{"formula": "Pt6Sn2B", "sg": "Fm-3m", "case": "(210) surface", "xc": "r2SCAN meta-GGA", "remark": "perhaps lowered by a distortion", "E_surf [J m⁻²]": 0.72}
{"formula": "trigonal TiNi₂Ga₂", "sg": "P3̄m1, No. 164", "xc": "r2SCAN meta-GGA", "volume per atom [Å3/atom]": 13.9}